Crystal & Method & Remark & E_m of the substitutional Cu–Al vacancy pair along [001] [eV] & E_m of the substitutional Cu–Al vacancy pair along [1-30] [eV] & Activation energy for migration of the Cu interstitial or interstitialcy along [001] [eV] & Activation energy for migration of the Cu interstitial or interstitialcy along [1-30] [eV] \\
\hline
diffusion of Cu along the fcc Al Σ5 (310)[001] symmetric tilt GB & RPBE & the same calculation in r2SCAN missed its lab check & 0.61 & 0.74 & 0.54 & 1.12 \\